Simulation summary

Task: estimate the r2SCAN+rVV10 result for ZrO₂ in the polar orthorhombic Pca2_1 structure with S substituted on 1.56% of the anion sites (no applied stress or strain, modeled with a Zr₃₂O₆₃S cell).
Answer: effective coordination number of zirconium 6.7, average first-shell bond length of Zr 2.151 Å, effective coordination number of oxygen 3.4, average first-shell bond length of O 2.148 Å, effective coordination number of sulfur 3.3 and average first-shell bond length of S 2.453 Å